First-principles data

AgZnTe$_2$ (Amm2, no. 38)
functional: r²SCAN
average DOS within approximately ±0.4 eV of the Fermi level: 0.520 states/eV per atom

Ga$_7$N$_3$As$_4$ (R3m, no. 160), at p = 8 GPa
functional: r2SCAN+D3(BJ)
average DOS within approximately ±0.4 eV of the Fermi level: 0.053 states/eV per atom